compound  symmetry  theory  result
AlGa3O4F4  P-6m2  PBEsol  single-crystal elastic constant C33 410.5 GPa; single-crystal elastic constant C44 50.09 GPa; Voigt-Reuss-Hill Poisson ratio ν_VRH 0.321; speed of sound (longitudinal, polycrystalline) 7.380 km/s; transverse wave speed cT in a polycrystalline solid 3.790 km/s; Debye temperature (elastic) 561.6 K
Ba2BiNbO6  C2/m  PBEsol  B0 132 GPa